First-principles data

- Hf2ReAg (Fm-3m): DFT-r2SCAN shear elastic modulus 59 GPa, modulus of elasticity 159 GPa
- Ge: DFT-r2SCAN shear elastic modulus 55 GPa, modulus of elasticity 132 GPa; vs lab value: shear modulus 54.5 GPa (isotropic aggregate from single-crystal elastic constants), Young's modulus 128 GPa